## LiGa23Ge3 (C2)
HSE results
density of states within about 0.4 eV of the Fermi level: 0.339 states/eV per atom

## monoclinic C₅Ta₃Zr₂ (C2/m), N substituting for C (site 3 of 3), 1 out of 15
HSE results
density of states within about 0.4 eV of the Fermi level: 0.193 states/eV per atom

## trigonal CoGe₄Ni₆ (P3m1)
r²SCAN results
density of states within about 0.4 eV of the Fermi level: 0.545 states/eV per atom

## TaW2MoS8 (Cm), neutral S vacancy (site 4 of 8), 24-atom cell
HSE06+D3(BJ) results
density of states within about 0.4 eV of the Fermi level: 0.122 states/eV per atom

## cubic Mn₃Si (trimanganese silicide) (Fm3̄m)
MS1 results
density of states within about 0.4 eV of the Fermi level: 0.482 states/eV per atom
spin polarisation near the Fermi level: -80.48 %
largest spin moment on one atom: 1.172 μB
experiment: ordered moment 2 μB (Heusler type, for Mn, Mn I site, approximate)

## cubic BIr₆Sc₂ (Fm3̄m)
HSE results
density of states within about 0.4 eV of the Fermi level: 0.332 states/eV per atom
shear modulus (Hill average): 160.0 GPa
Young's modulus (Hill average): 402.8 GPa
elastic constant C11: 469.7 GPa
elastic constant C12: 182.7 GPa
elastic constant C44: 172.0 GPa

## BaPd2P4 (I4/mmm), O substituting for P, 1 in 16
r²SCAN results
density of states within about 0.4 eV of the Fermi level: 0.239 states/eV per atom

## hexagonal C₃GeHf₄ (P6₃/mmc), neutral vacant Hf site (6-fold site), supercell size: 48 atoms
LDA results
density of states within about 0.4 eV of the Fermi level: 0.221 states/eV per atom

## Y2PtNi3Si4 (P-4m2)
r2SCAN+SOC results
density of states within about 0.4 eV of the Fermi level: 0.443 states/eV per atom

## tetragonal Al₅Co₃Ni₄Ti₂ (P4mm), Ir substituting for Co (site 2 of 3), 16.7% Ir substitution
HSE results
density of states within about 0.4 eV of the Fermi level: 0.384 states/eV per atom

## MoSi2-type PdTi₂, Zr substituting for Ti, 1 out of 18
r2SCAN+rVV10 results
density of states within about 0.4 eV of the Fermi level: 0.687 states/eV per atom

## orthorhombic La₄Mn₂NiPt₅Si₈ (Fmm2)
GGA-PBEsol results
density of states within about 0.4 eV of the Fermi level: 0.534 states/eV per atom
spin polarisation near the Fermi level: 2.16 %
largest spin moment on one atom: 2.719 μB
energy of mixing from La2Ni3MnSi4 and La2Pt3MnSi4 in the P-4m2 structure: -8.565 meV/atom

## Y4SiGeS2 (I-4m2), Bi substituting for Ge, 1 in 4
HSEsol results
density of states within about 0.4 eV of the Fermi level: 0.127 states/eV per atom

## tetragonal As₄Pd₃Sr₂Ti (P4̄m2)
vdW-DF3-opt2 results
density of states within about 0.4 eV of the Fermi level: 0.483 states/eV per atom

## tetragonal CaIrLaSr₂ (P4/mmm)
r2SCAN+rVV10 results
density of states within about 0.4 eV of the Fermi level: 0.734 states/eV per atom

## monoclinic Ge₂Sn (Cm), In substituting for Sn (next to 1 Ge and 3 Sn), 1 out of 12
HSE results
remark: doubtful: the average over energy may be far from the value at the Fermi level itself, and can even change the other way
density of states within about 0.4 eV of the Fermi level: 0.069 states/eV per atom

## orthorhombic Pt₄Si₄TiZr₂ (Immm)
LAK results
density of states within about 0.4 eV of the Fermi level: 0.317 states/eV per atom

## MoPd5 (Cmmm), neutral Pd vacancy (site 2 of 3), 36-atom cell
GGA-PBEsol results
density of states within about 0.4 eV of the Fermi level: 0.940 states/eV per atom

## cubic Ba₂HfO₆Sc (Fm3̄m), neutral Sc on the Ba site, supercell size: 30 atoms
r²SCAN results
density of states within about 0.4 eV of the Fermi level: 0.588 states/eV per atom

## monoclinic Al₄Ca₅ (C2/m), neutral vacant Al site (next to 1 Al), supercell size: 36 atoms
r²SCAN results
density of states within about 0.4 eV of the Fermi level: 0.647 states/eV per atom

## tetragonal Pd₂Ti (I4/mmm), In substituting for Pd, 1 out of 18
HSE12s results
density of states within about 0.4 eV of the Fermi level: 0.379 states/eV per atom

## tetragonal BiCu₃S₄ (I4̄2m), neutral H interstitial, supercell size: 32 atoms
AM05 results
density of states within about 0.4 eV of the Fermi level: 0.542 states/eV per atom

## monoclinic Ba₆Ga₂O (P2₁/c)
r²SCAN results
density of states within about 0.4 eV of the Fermi level: 0.876 states/eV per atom

## orthorhombic AlO₄W (Cmmm)
vdW-DF-cx results
density of states within about 0.4 eV of the Fermi level: 0.204 states/eV per atom

## TiRhPtZn (I-4m2), Mn substituting for Rh, 20% Mn
GGA-PBEsol results
density of states within about 0.4 eV of the Fermi level: 0.461 states/eV per atom
spin polarisation near the Fermi level: -19.28 %
net spin moment of the cell: 1.943 μB
largest spin moment on one atom: 2.428 μB

## hexagonal GaNiV (P6̄m2), Pb substituting for Ga, 1 out of 12
HSE12s results
density of states within about 0.4 eV of the Fermi level: 0.565 states/eV per atom

## Sr3Ti2AlO9 (P-3m1), neutral O vacancy (next to 2 Ti), 45-atom cell
BEEF-vdW results
density of states within about 0.4 eV of the Fermi level: 0.285 states/eV per atom

## orthorhombic AuCs₂O₄Pd (Amm2), neutral vacant Pd site, supercell size: 32 atoms
r2SCAN+SOC results
density of states within about 0.4 eV of the Fermi level: 0.649 states/eV per atom

## trigonal NbGe₂ (niobium digermanide) (P3₂12), Mo substituting for Nb, 1 out of 9
r²SCAN results
density of states within about 0.4 eV of the Fermi level: 0.332 states/eV per atom

## trigonal BaO₈ScV₂ (P3̄m1)
GGA-PBEsol results
density of states within about 0.4 eV of the Fermi level: 0.643 states/eV per atom
spin polarisation near the Fermi level: -28.06 %
largest spin moment on one atom: 0.115 μB

## hexagonal Co₇P₄ (P6̄m2), neutral vacant Co site (12-fold site), supercell size: 33 atoms
LDA results
density of states within about 0.4 eV of the Fermi level: 0.817 states/eV per atom
net spin moment of the cell: 0.011 μB
largest spin moment on one atom: 0.004 μB

## rhombohedral ordered PdGa₀.₂₅Al₀.₇₅ (R3), neutral vacant Ga site, supercell size: 32 atoms
HSE results
density of states within about 0.4 eV of the Fermi level: 0.303 states/eV per atom